Relaxed structures from a DFT study of interstitial N near the interface of SiO2 on Si3N4

They can include metastable forms and reference structures, such as a clean host or a free molecule. Learned potentials proposed many of the starting structures, and made any amorphous part.

A periodic cell (H22N163O150Si194, charge +2, net moment 1 μB), relaxed in HSE06:
529
Lattice="11.3 11.3 0 -11.3 11.3 0 0.0291 0.0511 25.4063" pbc="T T T"
O -4.993 10.143 0.142
O 6.312 10.138 0.123
Si 6.878 8.619 0.229
N 1.802 6.482 0.343
Si -4.432 8.623 0.256
Si -8.077 9.733 0.313
Si 3.224 9.733 0.294
O 10.506 10.581 0.325
N 1.805 17.776 0.349
O -2.306 5.931 0.386
O -0.803 10.592 0.355
O -2.298 17.21 0.36
N -0.571 19.166 0.433
N -0.572 7.881 0.451
Si -1.643 2.26 0.693
Si -1.653 13.548 0.712
O 5.002 5.919 0.789
N -7.103 8.373 0.824
N 4.2 8.37 0.797
O 4.989 17.225 0.814
N 1.687 9.278 0.875
N 1.685 20.567 0.882
O -0.194 2.955 0.951
O -0.206 14.25 0.955
Si 1.171 2.025 1.065
N -7.514 11.149 1.092
N 3.793 11.146 1.076
Si 1.166 13.331 1.07
Si -5.166 16.093 1.079
Si 6.13 16.112 1.1
N -2.978 3.103 1.288
Si 3.49 3.836 1.324
Si -5.783 10.913 1.285
Si 5.526 10.91 1.268
N -2.994 14.389 1.29
Si 3.493 15.14 1.328
Si -1.284 6.633 1.421
Si -1.279 17.91 1.401
N -5.023 12.338 1.626
N 6.288 12.337 1.605
O -8.73 13.849 1.689
O 2.569 13.852 1.686
N -6.203 14.814 1.725
N 5.101 14.818 1.729
N -4.671 7.965 1.842
N 6.641 7.961 1.816
N 9.286 12.18 1.826
Si -0.665 11.133 1.908
Si 10.636 11.128 1.88
N -2.017 12.182 1.876
N -0.087 5.522 2.004
Si 1.534 6.14 1.96
N -0.081 16.807 1.994
Si 1.537 17.44 1.969
Si -3.518 12.896 2.084
Si 7.795 12.9 2.063
N 0.697 0.879 2.212
N 0.686 12.194 2.233
N 2.725 4.971 2.332
N 2.732 16.277 2.34
N -4.18 5.29 2.446
Si -6.262 8.425 2.383
Si 5.045 8.415 2.352
N -4.177 16.576 2.421
Si 1.322 9.2 2.571
Si 1.315 20.492 2.578
Si -5.773 13.459 2.724
Si 5.539 13.455 2.707
Si -3.251 3.897 2.794
N -6.085 10.064 2.805
N 5.219 10.052 2.785
Si -3.251 15.19 2.798
N -2.138 7.13 2.908
N -0.293 9.782 2.886
Si -7.533 11.024 2.883
Si 3.774 11.019 2.866
Si -3.892 18.214 2.931
N -2.138 18.387 2.894
H -1.016 20.358 2.947
N -0.305 21.074 2.856
Si -3.892 6.933 2.963
H -1.003 9.061 2.954
N 1.489 7.55 3.067
N 1.486 18.842 3.091
H 3.651 6.858 3.424
N 7.093 13.845 3.4
N -4.216 13.85 3.417
Si -0.299 15.902 3.436
Si -0.309 4.629 3.451
N -8.9 10.18 3.512
N 2.402 10.189 3.512
H 3.64 18.193 3.49
N -6.983 12.569 3.637
N 4.329 12.559 3.612
N 0.881 3.426 3.736
N -1.8 3.87 3.733
N -6.888 7.504 3.706
N 4.414 7.474 3.657
N 0.903 14.724 3.738
N -1.784 15.122 3.717
Si 0.723 1.692 3.817
Si 2.385 4.236 3.835
Si 0.727 13.002 3.839
Si 2.403 15.54 3.841
H -1.557 1.877 4.105
H -1.575 13.043 4.089
N -0.817 1.28 4.437
Si -1.626 6.745 4.538
N -0.789 12.591 4.527
Si -1.629 17.973 4.518
N -0.129 6.008 4.643
N 6.838 7.331 4.565
N -4.457 7.403 4.591
N -0.119 17.269 4.635
N 2.417 5.664 4.718
Si 1.353 6.92 4.701
Si 1.356 18.201 4.73
N 2.424 16.949 4.75
N -9.332 12.433 4.901
N 1.989 12.451 4.9
N 3.427 3.52 4.993
N 3.48 14.827 4.964
N -2.837 5.588 5.126
Si 5.247 7.182 5.122
Si -9.388 10.707 5.092
Si 1.918 10.73 5.091
Si -7.773 13.158 5.101
Si 3.555 13.168 5.068
H 7.475 13.764 5.141
N -2.833 16.799 5.118
Si -6.039 7.23 5.167
H -3.871 13.743 5.183
Si -2.246 4.048 5.442
Si -2.23 15.264 5.435
Si 10.314 11.585 5.748
N 0.35 21.695 5.665
N 0.391 10.446 5.76
N -2.023 19.022 5.831
Si 3.295 4.981 5.949
Si -3.49 6.88 5.929
N -2.01 7.819 5.858
Si -0.947 11.631 5.872
N 8.112 14.013 5.911
Si -3.503 18.092 5.897
N 4.85 5.664 6.017
N -3.233 13.984 5.954
Si 3.345 16.269 5.953
N 4.879 16.993 6.024
H 5.582 10.706 6.111
N 1.862 7.703 6.187
N 8.97 10.626 6.215
N 1.885 18.946 6.24
N -8.231 10.116 6.251
N 3.063 10.156 6.26
N -2.331 10.73 6.349
H -0.358 16.181 6.305
H -0.445 5.024 6.385
H -5.748 10.678 6.439
N 5.067 8.279 6.494
N -6.213 8.29 6.575
N 4.215 12.833 6.643
N -1.043 15.498 6.611
N -1.116 4.316 6.656
N -7.139 12.824 6.691
Si -7.931 8.498 6.815
Si 3.361 8.52 6.76
Si 4.378 11.117 6.828
Si -1.964 9.116 6.919
Si -1.974 20.336 6.851
Si -7.033 11.12 6.972
N -0.576 0.827 7.305
N 2.26 5.169 7.36
N -4.272 6.572 7.403
N -0.469 12.142 7.421
N 2.356 16.379 7.41
Si -5.527 16.556 7.418
Si 5.825 16.581 7.407
N -4.303 17.819 7.365
Si 0.36 21.918 7.369
Si 0.479 10.666 7.467
Si -3.859 13.787 7.526
Si 7.496 13.78 7.477
N 6.086 14.852 7.542
N -5.262 14.831 7.638
Si 1.825 6.796 7.708
N 7.712 9.132 7.68
Si 8.032 10.856 7.664
Si 6.341 8.113 7.758
N -3.573 9.179 7.776
Si -3.308 10.911 7.792
N 6.862 12.128 7.766
Si 1.883 18.023 7.754
Si -4.949 8.147 7.862
N -4.511 12.172 7.941
N -0.524 20.547 7.928
N -0.488 9.325 7.981
Si 4.722 13.848 8.022
N -9.678 11.499 8.143
Si -6.657 13.846 8.084
Si -1.059 3.792 8.24
Si -1.015 15.078 8.227
N 0.567 3.15 8.288
N 3.169 7.69 8.288
N 3.206 18.938 8.338
Si 0.522 1.482 8.399
N 1.7 11.541 8.417
N 0.604 14.424 8.384
N -2.379 2.703 8.485
N 4.378 10.788 8.534
N -2.394 14.047 8.491
Si 1.932 4.072 8.622
Si 0.548 12.778 8.572
N -7.105 10.838 8.702
Si 2.022 15.28 8.683
N 4.878 5.514 8.844
N 0.581 6.961 8.921
N -8.067 14.391 8.879
N 4.959 16.801 8.859
N 0.627 18.217 8.94
N 3.288 14.21 8.963
N 8.882 11.121 9.142
Si 5.773 11.675 9.091
Si -5.678 11.683 9.233
Si 0.284 8.605 9.29
N -2.447 11.227 9.263
Si 0.26 19.869 9.273
Si 4.292 7.006 9.395
N 5.644 8.088 9.352
Si -8.723 10.963 9.435
Si 4.343 18.278 9.445
N -5.657 8.133 9.481
Si 2.87 10.828 9.464
Si 9.4 12.726 9.535
N -1.099 4.868 9.581
Si -2.009 12.857 9.632
N 5.36 13.22 9.571
N -1.053 16.138 9.57
H -6.048 16.255 9.601
H 5.406 16.284 9.608
N -6.247 13.168 9.715
N 1.792 9.49 9.886
H -1.965 16.363 9.939
N 1.694 20.827 9.857
N -0.231 1.248 9.956
H -1.962 4.874 10.103
N 1.684 4.866 10.149
N -0.308 12.631 10.123
Si 0.22 5.763 10.177
N 6.472 10.633 10.22
N 1.744 16.102 10.171
Si 0.279 17.012 10.189
N -4.889 10.666 10.314
Si 3.906 13.513 10.447
Si -7.786 13.606 10.414
Si 8.052 11.13 10.625
Si 5.829 9.121 10.658
Si -3.344 11.241 10.705
N -8.924 12.286 10.678
N -0.404 8.758 10.87
Si -5.458 9.143 10.851
N 3.435 11.834 10.898
N 8.426 12.814 10.926
N -0.399 19.947 10.861
N 3.83 6.57 11.019
H -2.52 7.128 10.998
N -3.028 12.969 11.001
N 3.899 17.758 11.038
H -2.511 18.318 11.029
Si 2.897 5.082 11.328
Si 2.964 16.288 11.336
Si 0.603 0.827 11.363
Si 1.151 9.264 11.431
Si 1.165 20.481 11.447
N 4.321 9.276 11.539
Si -0.105 12.018 11.63
Si -1.354 7.611 11.747
N 3.725 14.731 11.706
N -7.712 14.817 11.7
Si -1.323 18.811 11.746
N -0.149 6.331 11.802
N -0.13 17.522 11.826
O 6.832 8.708 11.895
N -6.855 9.151 11.916
O -4.275 8.802 11.95
Si 3.71 7.801 12.226
N 0.821 10.77 12.235
Si 4.195 10.879 12.203
Si -7.547 7.608 12.311
N -10.402 10.64 12.26
N 8.507 10.717 12.251
N -2.72 10.891 12.298
N 2 8.131 12.447
N 2.029 19.28 12.384
Si 8.983 12.429 12.465
N -0.608 1.517 12.594
Si -2.571 12.622 12.59
O 2.22 5.514 12.763
N -0.887 12.954 12.796
O 2.25 16.682 12.758
Si 1.115 6.683 12.913
Si 7.132 9.958 12.913
N 5.79 11.109 12.934
Si 1.155 17.876 12.919
Si -3.958 9.992 13.047
O 5.576 16.022 12.992
O -5.892 16.138 12.973
N -5.323 11.097 13.065
N -1.751 8.235 13.297
Si -6.767 10.214 13.321
Si -6.946 14.896 13.278
Si 4.449 14.876 13.311
N -1.716 19.474 13.284
H -1.184 20.321 13.45
O 3.127 10.927 13.457
O -8.11 11.09 13.518
H -1.132 8.99 13.568
O 7.877 12.958 13.563
N 4.681 7.324 13.721
O 5.232 13.534 13.69
O -6.125 13.575 13.656
N -6.675 7.039 13.76
Si -9.666 10.71 13.791
Si 1.548 10.775 13.796
O -3.553 13.094 13.768
O -3.873 18.059 13.787
Si -5.312 5.973 13.94
Si 5.948 6.066 13.867
O -3.879 6.782 13.888
Si 6.366 12.447 13.876
Si -5.042 12.475 14.038
Si -0.002 1.814 14.142
Si -0.047 13.271 14.236
O 1.045 14.444 14.198
O 0.996 3.075 14.254
Si -2.943 19.251 14.436
O 0.716 6.917 14.479
Si -2.941 7.983 14.517
O 0.812 18.138 14.495
O 3.413 3.816 14.615
N 7.348 9.4 14.567
O -10.426 11.839 14.618
O 0.812 11.942 14.579
O 3.47 15.089 14.628
N -3.808 9.476 14.68
O 1.212 9.486 14.672
O 1.441 20.683 14.657
N -6.528 9.527 14.905
O -1.212 1.974 15.182
Si -6.843 7.899 15.248
O -5.11 5.184 15.348
Si 4.391 7.87 15.299
O -1.145 13.563 15.337
O -5.2 16.614 15.295
Si 2.096 3.303 15.441
Si 1.329 8.075 15.439
O 6.425 11.846 15.405
Si 2.114 14.642 15.431
N 4.71 9.706 15.521
O -5.094 11.83 15.529
Si 1.477 19.288 15.451
O 2.887 7.727 15.736
Si -5.12 10.182 15.676
N 3.87 10.502 15.734
Si 6.502 10.287 15.767
O 2.993 18.894 15.825
O -2.216 7.798 15.944
O -2.317 19.112 15.917
O -8.969 13.194 16.25
O 2.298 13.213 16.23
O -5.724 7.411 16.337
O 5.466 7.439 16.422
O 1.425 4.389 16.479
O 1.387 15.689 16.475
Si -5.007 5.999 16.736
Si -5.061 17.306 16.74
Si -1.16 1.935 16.791
O -0.855 5.844 16.849
O -0.921 17.125 16.831
O 0.721 8.273 16.901
Si -1.141 13.34 16.932
O 0.776 19.526 16.878
Si -2.051 6.848 17.247
O -2.616 12.827 17.234
O 8.68 12.768 17.248
Si -2.094 18.159 17.221
O 0.027 0.983 17.297
O -5.222 9.949 17.282
O 0.034 12.33 17.348
O -3.581 17.488 17.343
O -0.875 3.38 17.4
Si 0.09 4.661 17.401
O -3.525 6.169 17.354
O 6.454 10.083 17.359
Si -9.668 12.198 17.383
Si 1.636 12.237 17.404
Si 0.094 16.019 17.447
O -9.382 10.577 17.458
O 1.874 10.606 17.504
O -0.833 14.722 17.664
O -5.902 16.385 17.703
O 5.442 16.446 17.764
Si 1.136 9.281 18.128
Si 1.192 20.548 18.091
O -6.674 14.072 18.368
O 4.728 14.087 18.362
Si -3.408 13.076 18.61
Si 7.983 13.152 18.648
O -4.09 14.544 18.606
O 7.31 14.622 18.599
O -1.721 18.887 18.623
O -1.69 7.564 18.663
Si -5.535 10.752 18.668
Si 5.906 10.841 18.733
O 4.411 11.456 18.705
O -9.088 12.863 18.74
O 2.299 12.884 18.721
Si -5.567 15.193 18.735
Si 5.812 15.234 18.75
O -0.228 21.013 18.719
O -0.272 9.741 18.768
O -6.99 11.441 18.795
O -4.544 11.992 18.753
O 0.453 5.005 18.916
O 6.801 12.13 18.927
O 0.524 16.481 18.914
Si -7.526 12.931 19.147
Si 3.863 12.948 19.117
O 2.044 8.416 19.175
O 2.072 19.702 19.184
Si -1.348 20.188 19.546
Si -1.384 8.878 19.579
O -2.797 9.608 19.806
O 8.548 9.635 19.799
O -2.326 12.802 19.76
O 9.077 12.865 19.785
O -5.32 9.834 19.986
O 6.038 9.874 20.015
O -5.617 15.953 20.146
O 3.797 6.591 20.196
O 5.73 15.931 20.191
O 3.833 17.878 20.206
Si 0.683 4.955 20.509
Si 2.455 7.479 20.465
Si 0.724 16.291 20.51
Si 2.5 18.782 20.478
O 1.812 3.821 20.727
O -7.408 13.427 20.674
O 3.929 13.417 20.655
O 1.834 15.122 20.674
O 1.262 6.441 20.869
Si -3.978 9.853 20.904
Si 7.391 9.862 20.927
O 1.318 17.75 20.942
O -0.706 20.065 21.04
Si 4.802 5.642 21.071
O -0.741 8.759 21.072
Si 4.823 16.924 21.09
O -0.678 4.548 21.333
Si -2.379 12.294 21.295
Si 8.984 12.311 21.309
O -0.646 15.844 21.306
Si 3.109 3.262 21.512
O -3.683 11.332 21.549
Si 3.115 14.547 21.484
O 7.689 11.336 21.567
O -1.104 11.366 21.633
O 10.256 11.375 21.63
O 2.824 8.462 21.704
O 2.88 19.769 21.713
O 5.777 6.559 21.948
O 3.964 15.847 21.949
O 3.964 4.568 21.952
O -5.521 6.533 21.992
O -4.049 8.707 22.04
O 7.298 8.7 22.037
O -2.354 13.715 22.071
O 8.949 13.71 22.118
Si -0.452 21.262 22.143
Si -0.493 9.968 22.159
O -10.175 10.261 22.365
O 1.087 10.273 22.37
Si -1.264 3.557 22.514
Si -1.257 14.849 22.478
O -8.642 13.774 22.819
O 2.637 13.755 22.781
Si -4.5 7.391 22.894
Si 6.809 7.383 22.873
O -0.014 2.685 23.02
Si -9.105 9.209 22.967
Si 2.159 9.216 22.962
O -0.016 13.975 23.005
O -3.219 6.473 23.285
O -3.226 17.747 23.259
O -1.184 9.473 23.525
O -1.159 20.754 23.496
Si 1.41 2.945 23.695
O -1.957 4.339 23.749
Si 1.408 14.237 23.681
O -1.952 15.625 23.717
O 1.458 15.915 23.748
O 1.449 4.624 23.754
O 1.258 8.155 23.795
O 1.284 19.449 23.795
O 3.678 6.543 24.004
O 3.206 9.83 24.049
O 3.682 17.844 24.017
O -8.076 9.829 24.068
N -5.187 7.776 24.413
N 6.117 7.771 24.388
Si -2.969 16.651 24.439
Si -2.972 5.374 24.463
Si 2.541 5.506 24.582
Si 2.543 16.802 24.584
H -1.731 1.821 24.73
H -1.738 13.09 24.755
O 1.52 1.886 24.915
O 1.516 13.194 24.916
O -4.381 4.775 25.041
O -4.377 16.052 25.019
Si 4.709 7.159 25.13
Si -1.344 9.275 25.114
Si -1.333 20.564 25.087
O 3.352 4.237 25.184
Si -6.597 7.165 25.152
O 3.356 15.535 25.187
O 8.449 8.877 25.34
Si 1.078 7.999 25.387
O -2.857 8.883 25.384
Si 1.084 19.293 25.385
